DFT results

| Formula | Space group | System | Functional | Enthalpy relative to the P-4m2 structure [meV/atom] |
|---|---|---|---|---|
| T-NbYO4 | - | 5 GPa | PBEsol | -187.4 |
| SiZrO4 | Cmmm | 3 GPa | PET-OMat-S (machine-learned potential) | -268.1 |